{"compound": "NbCuAl", "space_group": "Amm2", "method": "phonons alone in r2SCAN, at 300 K", "r2SCAN electron mean free path at room temperature, including any spin-orbit correction [nm]": 5.4, "phonon-limited electrical resistivity at room temperature (r2SCAN, including any spin-orbit correction) [μΩ-cm]": 60.03}
{"compound": "tetragonal Pd8In2Te", "space_group": "No. 123", "method": "the Boltzmann equation for a metal (on r2SCAN's electron-phonon coupling, with PBEsol's spin-orbit correction)", "r2SCAN electron mean free path at room temperature, including any spin-orbit correction [nm]": 15.4, "phonon contribution to the electrical resistivity at room temperature [μΩ-cm]": 23.22, "r2SCAN square-wire resistivity ρ (w = 8 nm, T = 300 K, any SOC correction included) [μΩ-cm]": 61.4, "r2SCAN Drude scattering time τ of electrons at room temperature, including any SOC correction [fs]": 22.9, "r2SCAN electrical resistivity anisotropy ratio (max/min, including any SOC correction)": 1.08, "minimum over directions of the phonon-limited resistivity ρ at room temperature (r2SCAN, with SOC correction if any) [μΩ-cm]": 22.02}
{"compound": "tetragonal Hf2NbTe2", "space_group": "No. 139", "method": "the Boltzmann equation for a metal (on r2SCAN's electron-phonon coupling, with PBEsol's spin-orbit correction)", "r2SCAN electron mean free path at room temperature, including any spin-orbit correction [nm]": 5.6, "phonon-limited electrical resistivity at room temperature (r2SCAN, including any spin-orbit correction) [μΩ-cm]": 41.62, "r2SCAN square-wire resistivity ρ (w = 8 nm, T = 300 K, any SOC correction included) [μΩ-cm]": 43.8, "r2SCAN Drude scattering time τ of electrons at room temperature, including any SOC correction [fs]": 10.2, "resistivity anisotropy ρ_max/ρ_min": 6.70, "electrical resistivity due to phonon scattering at room temperature along the least resistive direction [μΩ-cm]": 29.82}
{"compound": "monoclinic Y2IrGe", "space_group": "No. 11", "method": "the Boltzmann equation for a metal (on r2SCAN's electron-phonon coupling, with PBEsol's spin-orbit correction)", "r2SCAN electron mean free path at room temperature, including any spin-orbit correction [nm]": 3.0, "phonon-limited electrical resistivity at room temperature (r2SCAN, including any spin-orbit correction) [μΩ-cm]": 92.25, "r2SCAN square-wire resistivity ρ (w = 8 nm, T = 300 K, any SOC correction included) [μΩ-cm]": 74.5, "r2SCAN Drude scattering time τ of electrons at room temperature, including any SOC correction [fs]": 8.3, "r2SCAN electrical resistivity anisotropy ratio (max/min, including any SOC correction)": 3.17, "minimum over directions of the phonon-limited resistivity ρ at room temperature (r2SCAN, with SOC correction if any) [μΩ-cm]": 58.53}
{"compound": "rhombohedral CsNaCd2", "space_group": "No. 160", "method": "phonons alone in r2SCAN, at 300 K", "r2SCAN electron mean free path at room temperature, including any spin-orbit correction [nm]": 5.7, "phonon-limited electrical resistivity at room temperature (r2SCAN, including any spin-orbit correction) [μΩ-cm]": 39.35}
{"compound": "Li5Tl2", "space_group": "R-3m", "method": "the Boltzmann equation for a metal (on r2SCAN's electron-phonon coupling, with PBEsol's spin-orbit correction)", "r2SCAN electron mean free path at room temperature, including any spin-orbit correction [nm]": 6.1, "phonon-limited electrical resistivity at room temperature (r2SCAN, including any spin-orbit correction) [μΩ-cm]": 24.75, "r2SCAN square-wire resistivity ρ (w = 8 nm, T = 300 K, any SOC correction included) [μΩ-cm]": 36.9, "r2SCAN Drude scattering time τ of electrons at room temperature, including any SOC correction [fs]": 7.3, "resistivity anisotropy ρ_max/ρ_min": 1.42, "electrical resistivity due to phonon scattering at room temperature along the least resistive direction [μΩ-cm]": 22.32}
{"compound": "hexagonal Ni3N", "method": "phonons alone in r2SCAN, at 300 K", "r2SCAN electron mean free path at room temperature, including any spin-orbit correction [nm]": 6.1, "phonon-limited electrical resistivity at room temperature (r2SCAN, including any spin-orbit correction) [μΩ-cm]": 28.67}
{"compound": "monoclinic Y6As5", "space_group": "No. 12", "method": "phonons alone in r2SCAN, at 300 K", "r2SCAN electron mean free path at room temperature, including any spin-orbit correction [nm]": 15.6, "phonon contribution to the electrical resistivity at room temperature [μΩ-cm]": 27.47}
{"compound": "BaIrIn2", "space_group": "Cmcm", "method": "the Boltzmann equation for a metal (on r2SCAN's electron-phonon coupling, with PBEsol's spin-orbit correction)", "r2SCAN electron mean free path at room temperature, including any spin-orbit correction [nm]": 5.3, "phonon-limited electrical resistivity at room temperature (r2SCAN, including any spin-orbit correction) [μΩ-cm]": 48.30, "r2SCAN square-wire resistivity ρ (w = 8 nm, T = 300 K, any SOC correction included) [μΩ-cm]": 46.5, "Drude scattering time τ at room temperature [fs]": 9.6, "r2SCAN electrical resistivity anisotropy ratio (max/min, including any SOC correction)": 3.14, "minimum over directions of the phonon-limited resistivity ρ at room temperature (r2SCAN, with SOC correction if any) [μΩ-cm]": 31.64}
{"compound": "orthorhombic Ta2Ge", "space_group": "No. 62", "method": "the Boltzmann equation for a metal (on r2SCAN's electron-phonon coupling, with PBEsol's spin-orbit correction)", "r2SCAN electron mean free path at room temperature, including any spin-orbit correction [nm]": 6.6, "phonon contribution to the electrical resistivity at room temperature [μΩ-cm]": 50.49, "r2SCAN square-wire resistivity ρ (w = 8 nm, T = 300 K, any SOC correction included) [μΩ-cm]": 67.2, "r2SCAN Drude scattering time τ of electrons at room temperature, including any SOC correction [fs]": 15.1, "r2SCAN electrical resistivity anisotropy ratio (max/min, including any SOC correction)": 1.87, "minimum over directions of the phonon-limited resistivity ρ at room temperature (r2SCAN, with SOC correction if any) [μΩ-cm]": 41.28, "measured": "Ta2Ge (phase not stated): resistivity = 330 μΩ cm (298 K)"}
{"compound": "orthorhombic La2GaAs", "space_group": "No. 63", "method": "phonons alone in r2SCAN, at 300 K", "r2SCAN electron mean free path at room temperature, including any spin-orbit correction [nm]": 4.8, "phonon-limited electrical resistivity at room temperature (r2SCAN, including any spin-orbit correction) [μΩ-cm]": 88.60}
{"compound": "tetragonal Zn3InO4", "space_group": "No. 121", "method": "phonons alone in r2SCAN, at 300 K", "r2SCAN electron mean free path at room temperature, including any spin-orbit correction [nm]": 7.2, "phonon contribution to the electrical resistivity at room temperature [μΩ-cm]": 41.31}